Formula, Space group, System, Method, Result
tetragonal Al₂PSb, "P4̄m2, No. 115", under biaxial strain of +1% in the (110) plane, WC, calculated smallest valence-to-conduction band gap at the same k-point 0.502 eV
tetragonal RbGaO₂, "I4̄2d, No. 122", -, MACE-MPA-0 (machine-learned potential), lowest optical phonon frequency at Γ (imaginary shown as negative) 70.01 cm^-1